XeF3 (P21/c) by r²SCAN+D3(BJ) -> enthalpy of formation -0.66 eV per atom
TaRh2 (Immm) by GGA-PBEsol -> mean atomic volume 14.8 Å³/atom
Cu5SnSi (P4/mmm), -3% uniaxial strain along [110] by GGA-PBEsol -> mean atomic volume 13.6 Å³/atom
Hf3ZrIn2C2 (P-3m1), P-3m1 order with 17% unlike pairs by GGA-PBEsol -> mean atomic volume 17.4 Å³/atom
La3Co7Pd2 (R-3m), on the lattice of La3Ir7Pd2 by optB88-vdW -> magnetic moment per atom 0.69 μB/atom
In5Ga2SbN8 (P3m1), on the lattice of In5Ga2AlN8 by DFT-LDA -> N(E) within ~0.4 eV of E_F 0.133 states/eV per atom
ZnSeO4 (I41/a) by rev-vdW-DF2 -> mean atomic volume 12.2 Å³/atom
CuP2MoSe6 (C2/m) by HSE06 hybrid DFT -> maximum local spin moment 0.359 Bohr magnetons
Ti4Ru6Bi2SbAs (Cm), -3% biaxial strain in the (001) plane by GGA-PBEsol -> mean atomic volume 16.1 Å³/atom
TiCoGe (P-62m) by r2SCAN meta-GGA (remark: doubtful: it relaxed to a cell whose proportions differ from the given one's by over 8%) -> enthalpy of formation -0.57 eV per atom
Zn2InSb2 (Fmm2) by sX-LDA -> N(E) within ~0.2 eV of E_F 0.256 states/eV per atom
MnRhPdGa (F-43m) by r2SCAN meta-GGA -> calculated VBM–CBM gap 0.00 eV